First-principles data

C6H2I2N2O (P2_12_12_1, No. 19) by LDA (remark: doubtful: it includes the strain energy of another functional's geometry) → enthalpy of formation 0.09 eV/atom